{"compound": "rock-salt BaO", "space_group": "Fm-3m", "system": "carriers: electrons, per-atom: 0.1", "method": "r²SCAN", "SC transition temperature (r2SCAN, electron-doped, 0.1 e⁻/atom) [K]": 0.0, "r2SCAN superconducting transition temperature from anisotropic theory with 0.1 added electrons per atom [K]": 0.0, "e-ph coupling parameter for 0.1 excess electrons per atom using the r²SCAN functional": 0.30, "Allen-Dynes logarithmic average frequency ωln for n-type doping of 0.1 carriers per atom, calculated with r2SCAN [meV]": 20.2}
{"compound": "orthorhombic InSbSe", "space_group": "Pnma, #62", "system": "carriers: electrons, per-atom: 0.1", "method": "r²SCAN", "SC transition temperature (r2SCAN, electron-doped, 0.1 e⁻/atom) [K]": 9.8, "r2SCAN superconducting transition temperature from anisotropic theory with 0.1 added electrons per atom [K]": 10.0, "e-ph coupling parameter for 0.1 excess electrons per atom using the r²SCAN functional": 2.39, "Allen-Dynes logarithmic average frequency ωln for n-type doping of 0.1 carriers per atom, calculated with r2SCAN [meV]": 4.1}